Relaxed structures from a DFT study of these cases:
- atomic C on the Sc-terminated ScSi(010) surface; axes c < a < b, 1.7 C atoms/nm²
- subsurface interstitial C under the Sc-terminated ScSi(010) surface; axes c < a < b, 1.7 C atoms/nm²
- inward diffusion of C at the Sc-terminated ScSi(010) surface; axes c < a < b, 1.7 C atoms/nm²
- outward diffusion of C at the Sc-terminated ScSi(010) surface; axes c < a < b, 1.7 C atoms/nm²
- the transition state for diffusion of C into the Sc-terminated ScSi(010) surface; axes c < a < b, 1.7 C atoms/nm²

They can include metastable forms, forms that only their symmetry keeps from distorting, and reference structures, such as a clean host or a free molecule. Many lattices were held, and may come from another functional. Learned potentials proposed many of the starting structures, and made any amorphous part.

A slab (1 C, 24 Sc and 24 Si atoms), relaxed in rev-vdW-DF2 with the first 16 atoms held:
49
Lattice="7.9506 0 0 -3.9753 7.3165 0 0 0 26.1" pbc="T T F"
Sc 1.988 2.744 5.5
Sc 5.963 2.744 5.5
Sc -1.988 6.402 5.5
Sc 1.988 6.402 5.5
Si 0 0.915 6.062
Si 3.975 0.915 6.062
Si 0 4.573 6.062
Si 3.975 4.573 6.062
Si 0 2.744 7.682
Si 3.975 2.744 7.682
Si 0 6.402 7.682
Si 3.975 6.402 7.682
Sc 1.988 0.915 8.244
Sc 5.963 0.915 8.244
Sc -1.988 4.573 8.244
Sc 1.988 4.573 8.244
Sc -0.002 2.743 10.428
Sc 3.974 2.743 10.432
Sc -0.002 6.403 10.432
Sc 3.974 6.4 10.432
Si 1.99 0.91 10.998
Si 5.957 0.911 10.998
Si -1.994 4.575 10.998
Si 1.99 4.575 10.998
Si 1.989 2.743 12.597
Si 5.957 2.743 12.597
Si -1.989 6.401 12.625
Si 1.986 6.401 12.625
Sc -0.002 0.906 13.15
Sc -0.002 4.58 13.149
Sc 3.973 0.92 13.21
Sc 3.973 4.566 13.211
Sc 2.039 2.744 15.335
Sc 5.905 2.744 15.335
Sc -1.991 6.402 15.396
Sc 1.984 6.401 15.396
Si -0.003 0.814 15.846
Si -0.004 4.673 15.845
Si 3.972 0.907 16.032
Si 3.972 4.58 16.033
Si -0.003 2.743 17.076
Si 3.972 2.743 17.679
Si -0.004 6.449 17.663
Si 3.972 6.354 17.664
Sc 1.739 1.112 18.184
Sc 6.206 1.113 18.186
Sc -1.744 4.373 18.186
Sc 1.737 4.373 18.186
C -0.004 2.747 18.897

A slab (1 C, 24 Sc and 24 Si atoms), relaxed in rev-vdW-DF2 with the first 16 atoms held:
49
Lattice="7.9506 0 0 -3.9753 7.3165 0 0 0 26.1" pbc="T T F"
Sc 1.988 2.744 5.5
Sc 5.963 2.744 5.5
Sc -1.988 6.402 5.5
Sc 1.988 6.402 5.5
Si 0 0.915 6.062
Si 3.975 0.915 6.062
Si 0 4.573 6.062
Si 3.975 4.573 6.062
Si 0 2.744 7.682
Si 3.975 2.744 7.682
Si 0 6.402 7.682
Si 3.975 6.402 7.682
Sc 1.988 0.915 8.244
Sc 5.963 0.915 8.244
Sc -1.988 4.573 8.244
Sc 1.988 4.573 8.244
Sc -0.003 2.742 10.431
Sc 3.975 2.742 10.431
Sc -0.002 6.401 10.43
Sc 3.973 6.401 10.43
Si 1.986 0.916 10.995
Si 5.961 0.916 11.001
Si -1.99 4.568 11.001
Si 1.985 4.568 10.995
Si 1.985 2.742 12.615
Si 5.961 2.742 12.638
Si -1.99 6.402 12.601
Si 1.985 6.398 12.601
Sc -0.006 0.912 13.168
Sc 3.977 0.912 13.168
Sc -0.007 4.572 13.168
Sc 3.977 4.572 13.168
Sc 1.984 2.741 15.375
Sc -1.991 6.406 15.358
Sc 1.984 6.391 15.358
Sc 5.96 2.74 15.482
Si 0.004 0.912 15.908
Si 3.965 0.912 15.909
Si 0.003 4.569 15.908
Si 3.965 4.568 15.908
Si -0.003 6.398 17.509
Si 3.972 6.398 17.508
Si -0.085 2.74 17.717
Si 4.055 2.74 17.717
C 5.96 2.74 17.901
Sc 1.984 0.959 17.993
Sc 1.985 4.521 17.993
Sc 5.96 0.682 18.13
Sc -1.991 4.798 18.13

A slab (1 C, 24 Sc and 24 Si atoms), relaxed in rev-vdW-DF2 with the first 16 atoms held:
49
Lattice="7.9506 0 0 -3.9753 7.3165 0 0 0 26.1" pbc="T T F"
Sc 1.988 2.744 5.5
Sc 5.963 2.744 5.5
Sc -1.988 6.402 5.5
Sc 1.988 6.402 5.5
Si 0 0.915 6.062
Si 3.975 0.915 6.062
Si 0 4.573 6.062
Si 3.975 4.573 6.062
Si 0 2.744 7.682
Si 3.975 2.744 7.682
Si 0 6.402 7.682
Si 3.975 6.402 7.682
Sc 1.988 0.915 8.244
Sc 5.963 0.915 8.244
Sc -1.988 4.573 8.244
Sc 1.988 4.573 8.244
Sc -0.005 2.741 10.431
Sc 3.978 2.741 10.431
Sc 0.002 6.403 10.431
Sc 3.97 6.403 10.431
Si 1.986 0.914 10.998
Si 5.962 0.913 11.014
Si -1.989 4.552 10.981
Si 1.986 4.592 10.981
Si 5.962 2.73 12.629
Si 1.986 2.773 12.561
Si -1.989 6.37 12.561
Si 1.987 6.414 12.629
Sc 0.05 0.913 13.204
Sc 3.922 0.913 13.204
Sc -0.002 4.572 13.19
Sc 3.974 4.571 13.189
Sc 1.986 2.997 15.322
Sc -1.989 6.145 15.322
Sc 5.962 2.724 15.405
Sc 1.986 6.418 15.405
C 1.986 0.913 15.661
Si 0.052 0.913 15.912
Si 3.921 0.913 15.912
Si -0.002 4.571 16.026
Si 3.974 4.57 16.026
Si -0.004 2.764 17.682
Si 3.977 2.764 17.682
Si 0.002 6.378 17.68
Si 3.971 6.378 17.68
Sc 1.986 0.913 17.91
Sc 5.962 0.913 17.993
Sc -1.989 4.555 18.084
Sc 1.986 4.587 18.084

A slab (1 C, 24 Sc and 24 Si atoms), relaxed in rev-vdW-DF2 with the first 16 atoms held:
49
Lattice="7.9506 0 0 -3.9753 7.3165 0 0 0 26.1" pbc="T T F"
Sc 1.988 2.744 5.5
Sc 5.963 2.744 5.5
Sc -1.988 6.402 5.5
Sc 1.988 6.402 5.5
Si 0 0.915 6.062
Si 3.975 0.915 6.062
Si 0 4.573 6.062
Si 3.975 4.573 6.062
Si 0 2.744 7.682
Si 3.975 2.744 7.682
Si 0 6.402 7.682
Si 3.975 6.402 7.682
Sc 1.988 0.915 8.244
Sc 5.963 0.915 8.244
Sc -1.988 4.573 8.244
Sc 1.988 4.573 8.244
Sc -0.002 2.742 10.429
Sc 3.973 2.744 10.431
Sc -0.002 6.402 10.431
Sc 3.973 6.404 10.429
Si 1.984 0.915 10.997
Si 5.962 0.915 10.997
Si -1.99 4.573 10.998
Si 1.985 4.573 10.998
Si 1.985 2.745 12.611
Si 5.959 2.746 12.611
Si -1.991 6.401 12.611
Si 1.984 6.4 12.61
Sc -0.003 0.915 13.184
Sc 3.972 0.914 13.167
Sc -0.003 4.563 13.17
Sc 3.972 4.584 13.17
Sc 2.012 2.726 15.387
Sc 5.929 2.727 15.387
Sc -1.964 6.415 15.387
Sc 1.954 6.415 15.387
Si -0.005 0.913 15.945
Si 3.97 0.913 15.921
Si -0.005 4.573 15.899
Si 3.97 4.569 15.9
Si -0.005 2.782 17.539
Si 3.97 6.361 17.539
Si 3.97 2.651 17.821
Si -0.006 6.491 17.823
Sc -1.993 4.572 17.999
Sc 1.982 4.571 17.999
Sc 1.917 0.913 18.113
Sc 6.023 0.913 18.114
C 3.97 0.914 18.741

A slab (1 C, 24 Sc and 24 Si atoms), relaxed in rev-vdW-DF2 with the first 16 atoms held:
49
Lattice="7.9506 0 0 -3.9753 7.3165 0 0 0 26.1" pbc="T T F"
Sc 1.988 2.744 5.5
Sc 5.963 2.744 5.5
Sc -1.988 6.402 5.5
Sc 1.988 6.402 5.5
Si 0 0.915 6.062
Si 3.975 0.915 6.062
Si 0 4.573 6.062
Si 3.975 4.573 6.062
Si 0 2.744 7.682
Si 3.975 2.744 7.682
Si 0 6.402 7.682
Si 3.975 6.402 7.682
Sc 1.988 0.915 8.244
Sc 5.963 0.915 8.244
Sc -1.988 4.573 8.244
Sc 1.988 4.573 8.244
Sc -0.003 2.748 10.427
Sc 3.975 2.751 10.431
Sc 0 6.395 10.431
Sc 3.972 6.398 10.427
Si 1.997 0.915 10.977
Si 5.947 0.915 11.005
Si -1.989 4.567 11.003
Si 1.986 4.579 11.003
Si 1.992 2.745 12.589
Si 5.951 2.754 12.639
Si -1.983 6.4 12.589
Si 1.976 6.392 12.639
Sc -0.025 0.915 13.067
Sc 3.982 0.915 13.193
Sc -0.006 4.577 13.202
Sc 3.97 4.57 13.201
Sc 2.043 2.821 15.32
Sc -1.933 6.329 15.32
Sc 5.986 2.662 15.487
Sc 2.01 6.487 15.486
Si 0.229 0.916 15.586
Si 3.947 0.917 15.953
Si -0.014 4.529 15.986
Si 3.963 4.621 15.985
C 7.403 0.919 17.295
Si 3.842 2.778 17.594
Si -0.133 6.373 17.594
Sc 1.786 0.918 17.873
Si -0.229 2.756 17.943
Si 3.746 6.396 17.939
Sc 1.849 4.512 18.092
Sc -2.127 4.64 18.093
Sc 5.586 0.917 18.387

A slab (1 C, 24 Sc and 24 Si atoms), relaxed in rev-vdW-DF2 with the first 16 atoms held:
49
Lattice="7.9506 0 0 -3.9753 7.3165 0 0 0 26.1" pbc="T T F"
Sc 1.988 2.744 5.5
Sc 5.963 2.744 5.5
Sc -1.988 6.402 5.5
Sc 1.988 6.402 5.5
Si 0 0.915 6.062
Si 3.975 0.915 6.062
Si 0 4.573 6.062
Si 3.975 4.573 6.062
Si 0 2.744 7.682
Si 3.975 2.744 7.682
Si 0 6.402 7.682
Si 3.975 6.402 7.682
Sc 1.988 0.915 8.244
Sc 5.963 0.915 8.244
Sc -1.988 4.573 8.244
Sc 1.988 4.573 8.244
Sc -0.002 2.746 10.434
Sc 3.974 2.735 10.425
Sc -0.002 6.403 10.438
Sc 3.973 6.412 10.423
Si 1.979 0.912 11.005
Si 5.968 0.911 11.005
Si -1.978 4.575 10.983
Si 1.974 4.575 10.984
Si 1.976 2.742 12.608
Si 5.971 2.742 12.608
Si -1.99 6.408 12.622
Si 1.986 6.408 12.622
Sc 3.973 4.576 13.075
Sc -0.002 0.943 13.203
Sc 3.973 0.884 13.162
Sc -0.002 4.572 13.203
C 3.971 4.51 15.148
Sc 2.181 2.95 15.407
Sc 5.761 2.951 15.406
Sc -2.237 6.257 15.456
Sc 2.228 6.256 15.455
Si 3.97 0.91 15.872
Si -0.006 1.039 15.971
Si -0.004 4.644 15.988
Si 3.971 4.534 16.954
Si -0.005 6.514 17.537
Si -0.005 2.851 17.635
Si 3.969 6.706 17.886
Sc 2.118 1.137 18.027
Sc 5.821 1.138 18.027
Sc -1.804 4.731 18.413
Sc 1.794 4.731 18.412
Si 3.969 3.03 18.813

A slab (1 C, 24 Sc and 24 Si atoms), relaxed in rev-vdW-DF2 with the first 16 atoms held:
49
Lattice="7.9506 0 0 -3.9753 7.3165 0 0 0 26.1" pbc="T T F"
Sc 1.988 2.744 5.5
Sc 5.963 2.744 5.5
Sc -1.988 6.402 5.5
Sc 1.988 6.402 5.5
Si 0 0.915 6.062
Si 3.975 0.915 6.062
Si 0 4.573 6.062
Si 3.975 4.573 6.062
Si 0 2.744 7.682
Si 3.975 2.744 7.682
Si 0 6.402 7.682
Si 3.975 6.402 7.682
Sc 1.988 0.915 8.244
Sc 5.963 0.915 8.244
Sc -1.988 4.573 8.244
Sc 1.988 4.573 8.244
Sc -0.013 2.738 10.454
Sc 3.984 2.738 10.454
Sc 0.008 6.41 10.454
Sc 3.962 6.409 10.454
Si 5.961 0.915 10.924
Si 1.985 0.915 11.006
Si -1.99 4.581 10.982
Si 1.985 4.567 10.982
Si 1.984 2.792 12.6
Si -1.991 6.355 12.6
Si 5.96 2.631 12.653
Si 1.985 6.515 12.653
Sc 0.113 0.915 13.244
Sc 3.856 0.915 13.244
Sc -0.003 4.574 13.197
Sc 3.972 4.573 13.197
C 5.96 0.915 13.778
Sc 5.959 2.611 15.36
Sc 1.984 2.751 15.411
Sc -1.991 6.397 15.411
Sc 1.984 6.537 15.36
Si -0.004 4.575 15.954
Si 3.972 4.575 15.954
Si 0.077 0.916 16.059
Si 3.891 0.916 16.059
Si 0.015 2.754 17.664
Si 3.953 2.754 17.664
Si -0.022 6.394 17.665
Si 3.99 6.394 17.665
Sc 5.959 0.916 18.037
Sc -1.991 4.543 18.019
Sc 1.984 4.605 18.019
Sc 1.984 0.916 18.148

A slab (1 C, 24 Sc and 24 Si atoms), relaxed in rev-vdW-DF2 with the first 16 atoms held:
49
Lattice="7.9506 0 0 -3.9753 7.3165 0 0 0 26.1" pbc="T T F"
Sc 1.988 2.744 5.5
Sc 5.963 2.744 5.5
Sc -1.988 6.402 5.5
Sc 1.988 6.402 5.5
Si 0 0.915 6.062
Si 3.975 0.915 6.062
Si 0 4.573 6.062
Si 3.975 4.573 6.062
Si 0 2.744 7.682
Si 3.975 2.744 7.682
Si 0 6.402 7.682
Si 3.975 6.402 7.682
Sc 1.988 0.915 8.244
Sc 5.963 0.915 8.244
Sc -1.988 4.573 8.244
Sc 1.988 4.573 8.244
Sc -0.002 2.743 10.433
Sc -0.002 6.366 10.418
Sc 3.973 6.437 10.418
Sc 3.973 2.743 10.497
Si 1.997 0.912 10.983
Si 5.949 0.912 10.982
Si -2.002 4.574 10.983
Si 1.997 4.575 10.983
Si 2.1 2.743 12.649
Si 5.846 2.743 12.649
Si -1.991 6.401 12.558
Si 1.985 6.401 12.558
Sc 3.972 0.648 13.248
Sc -0.003 0.95 13.178
C 3.973 2.743 13.215
Sc -0.003 4.536 13.178
Sc 3.972 4.839 13.248
Sc 2.07 2.744 15.347
Sc 5.872 2.744 15.347
Sc -1.991 6.402 15.391
Sc 1.984 6.402 15.391
Si -0.005 0.937 15.923
Si -0.005 4.55 15.923
Si 3.971 0.86 16.015
Si 3.971 4.628 16.014
Si -0.004 2.743 17.605
Si 3.971 2.743 17.625
Si -0.004 6.379 17.639
Si 3.971 6.425 17.638
Sc 1.973 0.919 18.023
Sc 5.969 0.918 18.023
Sc -1.981 4.569 18.023
Sc 1.973 4.569 18.023

A slab (1 C, 24 Sc and 24 Si atoms), relaxed in rev-vdW-DF2 with the first 16 atoms held:
49
Lattice="7.9506 0 0 -3.9753 7.3165 0 0 0 26.1" pbc="T T F"
Sc 1.988 2.744 5.5
Sc 5.963 2.744 5.5
Sc -1.988 6.402 5.5
Sc 1.988 6.402 5.5
Si 0 0.915 6.062
Si 3.975 0.915 6.062
Si 0 4.573 6.062
Si 3.975 4.573 6.062
Si 0 2.744 7.682
Si 3.975 2.744 7.682
Si 0 6.402 7.682
Si 3.975 6.402 7.682
Sc 1.988 0.915 8.244
Sc 5.963 0.915 8.244
Sc -1.988 4.573 8.244
Sc 1.988 4.573 8.244
Sc -0.002 2.743 10.429
Sc 3.974 2.744 10.431
Sc -0.002 6.403 10.433
Sc 3.974 6.4 10.433
Si 1.985 0.911 10.997
Si 5.963 0.911 10.997
Si -1.988 4.576 10.998
Si 1.984 4.576 10.998
Si 1.982 2.744 12.598
Si 5.964 2.744 12.598
Si -1.989 6.402 12.623
Si 1.986 6.402 12.623
Sc -0.002 0.916 13.18
Sc 3.973 0.92 13.181
Sc -0.002 4.571 13.181
Sc 3.973 4.568 13.18
Sc 1.979 2.745 15.336
Sc 5.964 2.744 15.336
Sc -1.991 6.404 15.386
Sc 1.984 6.404 15.386
Si -0.004 0.9 15.946
Si 3.971 1.006 15.944
Si 3.971 4.484 15.941
Si -0.003 4.592 15.947
C 3.972 2.747 17.044
Si -0.004 2.745 17.596
Si -0.004 6.37 17.621
Si 3.971 6.437 17.618
Sc 2.121 1.048 18.037
Sc 5.822 1.048 18.037
Sc -2.135 4.438 18.035
Sc 2.127 4.438 18.035
Si 3.972 2.743 19.068

A slab (1 C, 24 Sc and 24 Si atoms), relaxed in rev-vdW-DF2 with the first 16 atoms held:
49
Lattice="7.9506 0 0 -3.9753 7.3165 0 0 0 26.1" pbc="T T F"
Sc 1.988 2.744 5.5
Sc 5.963 2.744 5.5
Sc -1.988 6.402 5.5
Sc 1.988 6.402 5.5
Si 0 0.915 6.062
Si 3.975 0.915 6.062
Si 0 4.573 6.062
Si 3.975 4.573 6.062
Si 0 2.744 7.682
Si 3.975 2.744 7.682
Si 0 6.402 7.682
Si 3.975 6.402 7.682
Sc 1.988 0.915 8.244
Sc 5.963 0.915 8.244
Sc -1.988 4.573 8.244
Sc 1.988 4.573 8.244
Sc -0.002 2.747 10.43
Sc 3.974 2.745 10.431
Sc -0.002 6.401 10.429
Sc 3.973 6.404 10.431
Si 1.986 0.916 10.998
Si 5.961 0.916 10.998
Si -1.988 4.574 10.997
Si 1.984 4.574 10.997
Si 1.987 2.744 12.611
Si 5.959 2.745 12.611
Si -1.991 6.405 12.61
Si 1.986 6.405 12.611
Sc -0.002 0.927 13.171
Sc 3.973 0.905 13.169
Sc -0.002 4.574 13.184
Sc 3.973 4.576 13.168
Sc 2.012 2.761 15.388
Sc 5.931 2.761 15.388
Sc -2.02 6.391 15.386
Sc 2.013 6.39 15.387
Si -0.004 0.915 15.902
Si 3.971 0.921 15.899
Si -0.004 4.576 15.944
Si 3.971 4.576 15.92
Si -0.004 2.707 17.542
Si -0.004 6.444 17.538
Si 3.972 2.839 17.822
Si 3.971 6.314 17.824
Sc 1.984 0.918 18.001
Sc 5.959 0.918 18.001
Sc -1.927 4.576 18.112
Sc 1.92 4.576 18.113
C 3.972 4.575 18.748

A slab (1 C, 24 Sc and 24 Si atoms), relaxed in rev-vdW-DF2 with the first 16 atoms held:
49
Lattice="7.9506 0 0 -3.9753 7.3165 0 0 0 26.1" pbc="T T F"
Sc 1.988 2.744 5.5
Sc 5.963 2.744 5.5
Sc -1.988 6.402 5.5
Sc 1.988 6.402 5.5
Si 0 0.915 6.062
Si 3.975 0.915 6.062
Si 0 4.573 6.062
Si 3.975 4.573 6.062
Si 0 2.744 7.682
Si 3.975 2.744 7.682
Si 0 6.402 7.682
Si 3.975 6.402 7.682
Sc 1.988 0.915 8.244
Sc 5.963 0.915 8.244
Sc -1.988 4.573 8.244
Sc 1.988 4.573 8.244
Sc -0.001 6.402 10.443
Sc 3.974 6.402 10.391
Sc 3.974 2.72 10.453
Sc -0.001 2.768 10.453
Si 1.969 0.93 10.996
Si 5.979 0.93 10.996
Si -2.006 4.558 10.996
Si 2.003 4.558 10.996
Si -2.075 6.402 12.539
Si 2.072 6.402 12.539
Si 1.987 2.744 12.643
Si 5.962 2.744 12.643
Sc 3.974 0.778 13.234
Sc -0.001 0.929 13.211
Sc 3.974 4.558 13.21
Sc -0.002 4.71 13.234
C -0.002 6.402 14.838
Sc 1.985 2.744 15.419
Sc 5.961 2.744 15.419
Sc -2.114 6.403 15.352
Sc 2.109 6.402 15.352
Si 3.973 0.767 15.948
Si -0.003 4.722 15.949
Si -0.002 0.973 16.006
Si 3.973 4.516 16.006
Si 3.973 6.403 17.616
Si -0.003 2.725 17.74
Si 3.974 2.764 17.738
Si -0.002 6.403 17.813
Sc 2.01 0.911 18.04
Sc 5.936 0.911 18.04
Sc -1.965 4.579 18.04
Sc 1.96 4.578 18.039
